DFT results

formula  symmetry  case  method  remark  result  measured
Sc2BiTe  C2/m  -  r²SCAN  -  volume 26.3 Å³/atom  -
CsRbAs2F8  C2  -  HSE  -  calculated smallest direct gap 6.263 eV  -
B2 ZnMn  Pm-3m  -  GGA-PBEsol  -  density of states within about 0.2 eV of the Fermi level 0.549 states/eV per atom; mean Fermi velocity 3.023 10⁵ m/s; spin polarisation near the Fermi level -52.51 %; largest spin moment on one atom 2.815 μB  Mn0.50Zn0.50 (alloy, β1, CsCl type, Pm-3m): ordered moment 3.4 μB (for Mn, canted, total Mn moment, neutron diffraction)
CuMgRhSc  F-43m, No. 216  -  LDA  -  calculated band gap 0.00 eV  -
Na2Mg2SbP  P4/nmm  2 + 2 superlattice  PET-OMat-S (machine-learned potential)  -  volume 24.7 Å³/atom  -
Cs5AuI4  I4/mmm  -  GGA-PBEsol  -  elastic constant C13 2.42 GPa; elastic constant C33 24.62 GPa; elastic constant C44 2.14 GPa; Poisson's ratio (Hill average) 0.305; longitudinal speed of sound in a polycrystal 1.937 km/s; transverse speed of sound in a polycrystal 1.026 km/s  -
ordered Mg0.4Zn0.6O  Cm, No. 8  -  BEEF-vdW  -  formation energy -1.99 eV/atom  -
sodium germyl  R3m, No. 160  -  GGA-PBEsol  -  formation energy -0.02 eV/atom  -
Al3Ga2PSb4  R3m, No. 160  +4.5% [0001]/[11-20] shear strain  HSE  -  calculated band gap 0.63 eV  -
MnZn4Zr  F-43m, No. 216  -  MACE-MPA-0 (machine-learned potential)  -  volume 15.5 Å³/atom  -
InGa2P3  I-4m2  -1.2% biaxial strain in the (001) plane  GGA-PBEsol  -  calculated smallest direct gap 1.197 eV  -
Cu2Ga2STe3  C2  -  HSE  -  calculated band gap 1.45 eV  -
Cr2MnSe4  P-1, No. 2  -  r²SCAN  doubtful  mean electron effective mass 0.74 m_e  -
AlPSi  R3m, No. 160  ε_biax = +2.25% in the (11-20) plane  PET-MAD-S 1.6 (machine-learned potential)  -  volume 21.3 Å³/atom  -
Al2AsIn2Sb3  P-4m2, No. 115  -  MS1  -  volume 30.8 Å³/atom  -
CdHgS4Zn2  P3m1, No. 156  -  LDA  -  calculated band gap 0.47 eV  -